Calculated properties

## YScIn (P3m1), SL with (m, n) = (2, 2)
vdW-DF2 results
remark: doubtful: it includes the strain energy of another functional's geometry
ΔEf: -0.24 eV per atom